When bromine on the sulfur site in Sb2STe2 (R3m, no. 160) (1 out of 7) is calculated with optB88-vdW, the substitutional energy is -0.48 eV. When arsenic on the tellurium site in ordered InTe0.25Se0.25S0.5 (P3m1, no. 156) (1 out of 4) is calculated with PET-OMat-S (machine-learned potential) (remark: doubtful: it includes the strain energy of another functional's geometry), the substitutional energy is 1.00 eV. When nickel on the copper site in stannite CZTSe (1 out of 8) is calculated with vdW-DF-cx (remark: doubtful: it includes the strain energy of another functional's geometry), the substitutional energy is 0.54 eV. When tin on the germanium site in ordered Ge0.125Si0.875 (P3m1, no. 156) (1 out of 4) is calculated with DFT-LDA (remark: doubtful: it includes the strain energy of another functional's geometry), the substitutional energy is 0.60 eV.